DFT results

Within r²SCAN, CsNpO₄ (P4/mmm, #123) is found to have a minimum Np–O interatomic distance of 1.83 Å and a minimum Cs–O interatomic distance of 3.29 Å.
Fr₂KCmF₆ (I4/m, #87) was studied in r²SCAN, where its closest curium–fluorine separation equals 2.27 Å, its minimum K–F interatomic distance equals 2.59 Å and its minimum Fr–F interatomic distance equals 3.20 Å.
Within r²SCAN+rVV10, InSnAsSe (P3m1, #156) is found to have a minimum Sn–As interatomic distance of 2.64 Å and a minimum In–Se interatomic distance of 2.65 Å.
La₄AuAsS₂ (P2/m, #10) was studied in r²SCAN+rVV10, where its minimum La–S interatomic distance equals 2.94 Å, its minimum La–As interatomic distance equals 3.03 Å and its minimum La–Au interatomic distance equals 3.07 Å.